First-principles data

single Cr atom on unsupported pristine trigonal-prismatic (1H) monolayer WSe2 at 4% equibiaxial tensile strain, where it lands; r2SCAN+rVV10 (remark: the spin state depends on the k-mesh); Hirshfeld moment of Cr 4.38 μB; net spin moment 4 μB